Simulation summary

HSE06 run on Ni2ZrGe2 (I4/mmm), (100) surface, 5.7 Å film finished: calculated band gap = 0.00 eV
HISS run on Ba4SSe3(11-20) surface (#166), 9.2 Å thin film finished: calculated band gap = 3.13 eV
HSE06 run on ScAgGa, (100) film, about 9 Å thick ({11-20} on the underlying hexagonal axes) finished: calculated band gap = 0.00 eV
HSE12s+SOC run on CsBiN(010) surface (#12), 8.1 Å thin film finished: calculated band gap = 0.00 eV